Computed values

1. tetragonal Ni₄Mn₃Mg (#123): r²SCAN shear modulus 80 GPa, Young's modulus 201 GPa
2. LiAgFe2S4 (Pc): r²SCAN shear modulus 17 GPa, Young's modulus 45 GPa
3. Re(NH3)2O(OH)2·2H2O (C2): r2SCAN+rVV10 net magnetic moment 0.00 μB per atom
4. monoclinic FeMnHoCP (#12): r²SCAN volume 13.2 Å³ per atom
5. triclinic HfNiCuO₄ (#2): r2SCAN+U density 8.24 g/cm³, energy above competing phases 70 meV/atom
6. trigonal In₂SbTe₂ (#164): r2SCAN+rVV10 formation energy -0.17 eV per atom
7. orthorhombic Y₂SrBaS₅ (#62): r²SCAN formation energy -2.43 eV per atom
8. triclinic WAuSe₃ (#2): r2SCAN+rVV10 net magnetic moment 0.00 μB per atom